Simulation summary

At the PBEsol on HSE06 geometries level, the Ga_Zr-Hf_Zr complex in baddeleyite (zirconium dioxide) (charge 0, spin 1/2, about C1 symmetry, nucleus: Zr with 7 O at 2.03 to 2.28 Å, 2.28 Å from the atom with the most spin) (remark: a lower, rearranged state exists; the isotropic part lacks core polarization) shows a b(⁹¹Zr) (axial hf coupling, A∥ = a + 2b) of 0.41 MHz.